Computed values

formula & space group & system & functional & remark & result \\
\hline
layered hexagonal Zn$_{0.67}$Mg$_{0.33}$O with Sc donors on 8.33% of the cation sublattice and compensating metal-site vacancies on 4.17% of it, flat layers imposed & - & stress-free, one quasi-random Zn26Mg16Sc4O48 cell & r²SCAN+rVV10 & - & Zn effective coordination number 4.6; average bond length of Zn 2.034 angstrom; Mg effective coordination number 4.6; average bond length of Mg 2.022 angstrom; Sc effective coordination number 4.6; average bond length of Sc 2.031 angstrom \\
α-cristobalite SiO$_2$(101) slab bearing 4.9 single silanols (≡Si-OH) per square nanometer of surface & - & band of the antisymmetric Hf-O stretch of O bonded to C and Hf (one mode per cell) at the reacting site after the step O-Hf(OMe)3* → O-HfH(OMe)2* + H2C=O (earlier: Hf(OMe)4 monomer binds at O-H and loses OMe as MeOH), 1.6 nm² cell & rev-vdW-DF2 & the product may have lower forms & mean bond distance of the stretching bonds 2.012 angstrom \\
aqueous Si-Si bond oxidation reaction Si(SiH$_3$)(OH)$_2$-SiH$_3$ + HOCl (cluster model of silicon) & - & 3 further explicit waters, etchant at 1 mol/L, one-step oxidation & PBE0-D3(BJ)/SMD//B3LYP-D4 & this method missed its lab check; only the oxidant's O transfer was searched, and its Cl transfer may be much faster & largest free energy barrier at 25 °C measured from the reactants or any preceding minimum 67.3 kJ/mol; log10 of the per-bond transition state theory rate in s⁻¹ at 25 °C in 1 M etchant 1.0 \\
Si(100)-(2×1), with one H on each dimer atom & - & etch step (*Si)Si(OH)3 + H2O(g) + H2O(g) → *SiH + H2O(g) + Si(OH)4(g) (H2O breaking the last Si-Si back bond, with a second H2O as the proton's relay; once the site has reacted with 2 H2O), 1.18 nm² cell & transition-state theory on HSE06-D3(BJ)//r²SCAN+rVV10 & r2SCAN+rVV10 missed its lab check on barriers; a higher saddle may lie on the way; the saddle may be that of another motion & common logarithm of the elementary-step rate constant in s⁻¹ at 25 °C, referenced to the adsorbed state -7.0; common logarithm of the elementary-step rate constant in s⁻¹ at 250 °C, referenced to the adsorbed state 1.3; common logarithm of the elementary-step rate constant in s⁻¹ at 600 °C, referenced to the adsorbed state 5.6 \\
dissociation of H from adsorbed SiH$_3$OC(CH$_3$)(CHC(CH$_3$)(O)), leaving SiH$_2$OC(CH$_3$)(CHC(CH$_3$)(O))* with H* also adsorbed, at Ir(100) & - & - & RPBE//rev-vdW-DF2 & not checked against measurements; a lower, chelated state may have been missed & ΔE$_{rxn}$ (species adsorbed separately) -1.90 eV \\
wurtzite AlN & - & hafnium-vacancy pair (HfAl–VAl), charge 0, spin 1, about Cs symmetry, nucleus: N with 4 Al at 1.89 to 1.90 Å, 2.9 Å from the atom with the most spin, mean of 2 alike & r²SCAN on HSE06 geometries & in a test radical the isotropic part was over 25% off the all-electron value & isotropic hyperfine parameter A$_{iso}$ of ¹⁴N 2.45 MHz; nitrogen-14 anisotropic hyperfine parameter (A∥ − a)/2 1.25 MHz \\
reaction CoCp(CO)2* → CoCp(CO)* + CO* on Si-terminated CoSi2(111) precovered with 8.1 H per nm² & - & 1.49 nm² cell & rev-vdW-DF2 & this method missed its lab check on clean surfaces' barriers; the layer has a lower arrangement that the search missed & E$_a$ from the adsorbed reactant 0.63 eV; transition-state energy referenced to the vapor-phase reactant -0.75 eV \\
amorphous oxide with a metal composition of In:Ga:Zn = 1:1:4 & - & In atom (neighbours O at 2.06, 2.11, 2.13, 2.25, 2.29 and 2.62 Å; nearest metal Ga at 2.92 Å; 5.06 Å from the defect) at an O vacancy holding one H (charge 0; as H on metal; the missing O was bonded to 2 Ga and 2 Zn; nearest metals Ga at 1.8 Å, Zn at 1.8 Å, Zn at 2.5 Å, Ga at 2.6 Å and Zn at 3.3 Å) & HSE06 on r²SCAN geometries & not checked against measurements; a learned potential made the glass; it may ionize in a larger cell; this method's Ga and In couplings were 30 to 70% too small in two measured radicals; the isotropic part lacks core polarization; this form is never the stable one in HSE06 & A$_{iso}$(¹¹⁵In) 72.2 MHz; ¹¹⁵In HFCC (smallest-magnitude principal component) 70.7 MHz; second-strongest principal hyperfine coupling to the indium-115 nucleus 70.7 MHz; ¹¹⁵In hyperfine coupling tensor principal component (largest in magnitude) 75.1 MHz \\
gas-phase oxidative-addition pathway from IrH(PF$_3$)$_3$ + CH$_3$OH to IrH$_2$(CH$_3$O)(PF$_3$)$_3$ & - & - & ωB97X-D3(BJ) & a species has a lower, rearranged form; a species is a high-lying triplet, not what would really form & Ir Hirshfeld charge (product) -0.07 e \\
a shorted capacitor of tetragonal (P4mm) PbZr0.5Ti0.5O3 (001) between Ni-ended NiAl(001) electrodes & - & 17 cation planes thick, ending in (Zr,Ti)O2, ordered alloy, CsCl-type NiAl strained to fit the film, abrupt single-domain model & r²SCAN+rVV10 & not checked against measurements & lower principal value of the electrode's lattice-mismatch strain when fitted to the film (positive if stretched) -1.3 %; maximum principal strain of the electrode matched to the film (tensile positive) -1.3 % \\
MgO & Fm-3m & Na on Mg's site next to a vacancy of Mg, charge -1, spin 1, about C2v symmetry, nucleus: Na with 6 O at 2.21 to 2.25 Å, part of the defect, 2.25 Å from the atom with the most spin & DD-PBE0 on HSE06 geometries & the isotropic part lacks core polarization & isotropic hyperfine constant A$_{iso}$ of ²³Na -2.74 MHz; anisotropic HFCC b for Na-23 (A$_{parallel}$ = a + 2b) -0.81 MHz \\
wurtzite GaN & P63mc & Fe on Ga's site next to interstitial N, charge -1, spin 3/2, about Cs symmetry, nucleus: N with 3 Ga at 1.91 Å and 1 Fe at 2.10 Å, 2.1 Å from the atom with the most spin & DD-PBE0 on HSE06 geometries & - & isotropic hyperfine parameter A$_{iso}$ of ¹⁴N 6.34 MHz; nitrogen-14 anisotropic hyperfine parameter (A∥ − a)/2 0.89 MHz; quadrupolar coupling constant C$_Q$ for nitrogen-14 -1.17 MHz; spin-up minus spin-down electron count in the atom's Voronoi cell 0.073 electrons \\
β-ZrF4(100) with one added ZrF4 unit & - & ligand transfer F* + SnCl4 → Cl* + SnFCl3, which hands Cl to the added Zr atom (originally bonded to 6 F), 1.54 nm² cell & r²SCAN+rVV10 & the saddle may be that of another motion & q$_{Bader}$(Zr, reacting atom) at the TS 2.77 e; q$_{Bader}$(F, reacting atom) at the TS -0.75 e; q$_{Bader}$(Sn, reacting atom) at the TS 2.31 e; q$_{Bader}$(Cl, reacting atom) at the TS -0.58 e \\
the reaction Rh(hfac)(CO)2* + H* → Rh(CO)2* + Hhfac* on Rh(211) & - & Hhfac: hexafluoroacetylacetone (enol), hfac: hexafluoroacetylacetonate & harmonic transition-state theory on RPBE//rev-vdW-DF2 & only an estimate, as no saddle converged & log10 of the forward rate constant in site⁻¹ s⁻¹ at 200 °C and unit coverages 3.8; log10 of the forward rate constant in site⁻¹ s⁻¹ at 300 °C and unit coverages 5.4; log10 of the forward rate constant in site⁻¹ s⁻¹ at 400 °C and unit coverages 6.6; log10 of the reverse rate coefficient in s⁻¹ per surface site at 300 °C, for unit coverages of the reacting species 4.8 \\
the reactant complex of the gas-phase abstraction Rh(MeCp)(chd) + F → Rh(cyclo[C(CH2)CHCHCHCH])(chd) + HF & - & doublet; chd: 1,3-cyclohexadiene & ωB97X-D3(BJ) & - & C–H separation for the bond that undergoes scission in the reaction 1.10 angstrom; MBO of the C–H bond that breaks in the reaction 0.95; F–H distance (bond formed in the reaction) 2.56 angstrom; MBO(F–H) for the bond formed during the reaction 0.00 \\
silylation channel of the gas-phase SiH$_2$I$_2$ + SiH$_2$Cl$_2$ reaction leading to SiHCl$_2$SiHI$_2$ + H$_2$ & - & - & transition-state theory with Eckart tunneling on ωB97M-V//ωB97X-D3(BJ) & not checked against measurements & base-10 logarithm of the limiting high-pressure rate constant k$_∞$ in cm³ molecule⁻¹ s⁻¹ at 100 °C -51.7; base-10 logarithm of the limiting high-pressure rate constant k$_∞$ in cm³ molecule⁻¹ s⁻¹ at 200 °C -44.0; base-10 logarithm of the limiting high-pressure rate constant k$_∞$ in cm³ molecule⁻¹ s⁻¹ at 300 °C -38.9; base-10 logarithm of the limiting high-pressure rate constant k$_∞$ in cm³ molecule⁻¹ s⁻¹ at 400 °C -35.3 \\
amorphous InGaZnO4 with 6.9 OH per nm² & - & band of the antisymmetric Zn-O stretch of O bonded to two Zn and Zr (one mode per cell) at the reacting site before the step O-ZrCl3* + H2O → O-ZrCl2(OH)* + HCl (earlier: ZrCl4 binds at O-H and loses Cl as HCl), 1.2 nm² cell & r²SCAN+rVV10 & such values missed their lab check in r2SCAN+rVV10; one small patch, and a learned potential made the glass; other bonds also changed, which the equation doesn't show; less sure, as it couples to atoms that were held & harmonic vibrational wavenumber ν̃ 446 cm-1; harmonic frequency ω of the deuterated analog (D for H) 445 cm-1 \\
amorphous oxide with a metal composition of In:Ga:Zn = 4:1:1 & - & Zn atom (bonded to 4 O; 3.59 Å from the defect) at an O vacancy holding one H (charge -1; as H on metal; the missing O was bonded to 2 In, 1 Ga and 1 Zn; nearest metals Zn at 2.0 Å, In at 2.2 Å, In at 2.3 Å, Ga at 2.5 Å and Ga at 3.3 Å) & r²SCAN & such values missed their lab check; a learned potential made the glass; it may ionize in a larger cell; metals trap two of the electrons, and in HSE06 such forms are almost never as stable as charge +1; the sign means little, as η is near 1 & C_Q (e²qQ/h) of ⁶⁷Zn -23.1 MHz; asymmetry η$_Q$ of the quadrupole coupling tensor 0.98 \\
amorphous HfO$_2$ surface at a coverage of 6.7 OH per nm² & - & surface O atom (bonded to 2 Hf, and to Zr of the adsorbate; 1.4 Å below the adsorbate-free surface's top heavy atom) beside the adsorbed product of the step O-H* + Zr(NMe2)4 → O-Zr(NMe2)3* + HNMe2, coverage 0.84 per nm² & PBEsol ΔSCF on r²SCAN+rVV10 geometries & its lab check passed, but had no case like this; one small patch, and a learned potential made the glass; the product may have lower forms & O 1s core ionization energy (relative to the vacuum level of the surface with no adsorbate, calibrated using one experimental peak) 534.51 eV; O 1s binding energy shift relative to the substrate peak 0.00 eV \\
RhCl(CO)$_2$ adsorbed on silicon-terminated RhSi(011) with the MnP structure (lattice axes b < a < c) and a precoverage of 12.6 Si per nm² & - & 1.58 nm² cell & rev-vdW-DF2 & this method missed its lab check on clean surfaces; the surface itself rearranges; an adsorbed state may be short-lived; it may split as it lands; the search may have missed a lower arrangement of the layer & E$_{ads}$ (negative if bound) -3.08 eV; change in adsorption energy relative to the clean surface (positive = weaker binding) 0.44 eV \\
amorphous oxide with a metal composition of In:Ga:Zn = 2:1:1 & - & O atom (of a hydroxyl; neighbours Zn at 2.06 Å (which has 4 O), In at 2.23 Å (5 O), In at 2.42 Å (6 O); H at 0.978 Å; 0.98 Å from the defect) at interstitial H (charge +1; as a hydroxyl; nearest metals Zn at 2.5 Å, In at 2.7 Å, In at 2.8 Å, In at 3.2 Å and In at 3.2 Å) & LAK with a full core hole on r²SCAN geometries & such values missed their lab check; a learned potential made the glass & change in oxygen K-edge X-ray absorption onset energy from that of the same atom without the defect 1.97 eV; centre-of-gravity shift of the O K-edge absorption spectrum with respect to the same atom in the defect-free cell 0.97 eV \\
MoO$_2$Cl$_2$ adsorbate on Si-terminated Mo$_3$Si(110) bearing 5.9 I atoms nm⁻² & - & 1.35 nm² cell & optB88-vdW//rev-vdW-DF2 & the same calculation in rev-vdW-DF2 missed its lab check on clean surfaces & E$_{ads}$ (negative if bound) -0.74 eV \\
extra Li atom at an interstitial site near the amorphous Al$_2$O$_3$/amorphous InGaZn$_4$O$_7$ interface & - & 1.3 Å into the amorphous Al2O3 from interface 1, bonded to 4 O at charge +1 & HISS & one site in one model; shallow levels aren't counted & lowest-formation-energy charge state across the whole amorphous InGaZn$_4$O$_7$ band gap 1 e \\
otherwise clean Si(001)-2×1, with its top layer of Ge & - & reaction Ga(C2H5)2* → GaC2H5* + H* + C2H4(g) (β-hydride elimination; the group's β H atom goes to a surface Ge atom that is three or more bonds from its site) at the two atoms of one dimer (Ge-Ga(C2H5)2 and Ge-H), 2.36 nm² cell & HSE06-D3(BJ)//r²SCAN+rVV10 & its k-points omit Γ, so the gap may be too wide; the surface rearranged as it relaxed & calculated band gap of the thin slab before the reaction step (surface states included) 1.27 eV; pre-reaction HOMO level of the slab relative to E$_{vac}$ -5.23 eV; E$_{LUMO}$ of the slab vs. vacuum (before the step) -3.96 eV; calculated band gap of the thin slab at the transition state (surface states included) 1.27 eV; calculated final-state band gap E$_g$ of the thin slab (with surface states, without any gas-phase product) 1.29 eV; slab HOMO energy vs. vacuum after reaction (any gas-phase product removed) -5.25 eV \\
gas-phase abstraction Mo((CH3)3CN)2Cl2 + H → Mo((CH3)3CN)2Cl + HCl & - & - & transition-state theory with Eckart tunneling on ωB97M-V//ωB97X-D3(BJ) & not checked against measurements; overstated, as the saddle lies below the reactants & log10 P$_{rxn}$ (per collision, T = 100 °C, high-pressure limit) -1.0; log10 P$_{rxn}$ (per collision, T = 200 °C, high-pressure limit) -1.3; log10 P$_{rxn}$ (per collision, T = 300 °C, high-pressure limit) -1.5; log10 P$_{rxn}$ (per collision, T = 400 °C, high-pressure limit) -1.6 \\
bare GaAs(110) & - & intact adsorbed WF6, coverage 0.74 per nm² & r²SCAN on r²SCAN+rVV10 geometries & - & adsorbate-induced VL shift vs. the surface before adsorption 0.48 eV \\
surface reaction SiCl$_2$OH_ads → SiCl$_2$_ads + OH_ads on Mo$_5$Si$_3$(110), Si termination & - & - & harmonic transition-state theory on r²SCAN+rVV10//rev-vdW-DF2 & the same calculation in rev-vdW-DF2 missed its lab check on barriers & log₁₀ of the forward rate constant k$_f$ (s⁻¹) at 200 °C 6.6; log₁₀ of the forward rate constant k$_f$ (s⁻¹) at 300 °C 7.7; log₁₀ of the forward rate constant k$_f$ (s⁻¹) at 400 °C 8.6; log10 of the reverse rate coefficient in s⁻¹ per surface site at 300 °C, for unit coverages of the reacting species 8.3 \\
interstitial H near the β-Ga$_2$O$_3$($\bar{2}$01)/a-SiO$_2$ interface & - & 5.2 Å into the β-Ga2O3 from interface 2, bonded to 1 O at charge +1, bonded to 2 Ga at charge -1 & HISS & one site in one model; the H stays a proton, with its electrons on the stack's own atoms; the same calculation in HSE06 missed its lab check & effective correlation energy U_eff at charge state 0 -1.79 eV \\
hydroxylated α-Al$_2$O$_3$(0001) surface bearing 15.3 bridging OH per nm² & - & reaction O-H* + PCl3 → O-PCl2* + HCl (first ligand exchange), 1.37 nm² cell & transition-state theory on HSE06-D3(BJ)//r²SCAN+rVV10 & r2SCAN+rVV10 missed its lab check on barriers & decadic logarithm of the unimolecular rate constant (s⁻¹) for reaction of the adsorbed complex at 300 °C 5.9; decadic logarithm of the unimolecular rate constant (s⁻¹) for reaction of the adsorbed complex at 400 °C 6.9 \\
alpha-Ge & - & cadmium substitutional (CdGe), at the measured lattice, charge -1, spin 1/2, about Cs symmetry, nucleus: Ge with 3 Ge at 2.42 to 2.43 Å and 1 Cd at 2.51 Å, 4.15 Å from the atom with the most spin & DD-PBE0 on HSE06 geometries & probably depends on the cell's size; sensitive to the k-mesh; rough, as it's sensitive to the k-mesh; the isotropic part lacks core polarization & a$_{iso}$(⁷³Ge) 2.55 MHz; anisotropic ⁷³Ge hyperfine coupling constant b (A∥ = a + 2b) -0.31 MHz \\
GeH(SiH$_3$)$_2$-H + CH3CO3H + HF in water, oxidation at the Ge-H bond (cluster model of SiGe) & - & 3 further explicit waters, etchant at 1 mol/L, its parts already together, one-step oxidation & ωB97M-V/SMD//B3LYP-D4 & this method missed its lab check; probably too high, as this functional overestimates saddles with a long O-O bond & relative Gibbs free energy of the TS (separated reactants = 0, 25 °C, forms Ge-O and H-O, breaks Ge-H and O-O, transfers 2 H) 127.3 kJ/mol \\
parallel bilayer of CdI2-type ZnBr2 on SnS2 midway between AbC AbC and AbC BcA stacking & - & sites lettered from the bottom, anions in capitals, strained to a common lattice & HSE06-D3(BJ) on r²SCAN+rVV10 geometries & not checked against measurements; sensitive to the layer spacing, which this method didn't relax & relative energy with respect to AbC AbC stacking 19.36 meV per unit cell \\